Compound; Symmetry; Case; Functional; Remark; Specific surface energy [J/m²]
cubic Cu2P; Fm-3m, No. 225; (111) facet, t_film = 12.5 Å; BLYP; doubtful: it includes the strain energy of another functional's geometry; 0.39
monoclinic Ca2PbSnO6; P21/c, No. 14; (010) facet, t_film = 8.7 Å; r2SCAN meta-GGA; -; 1.30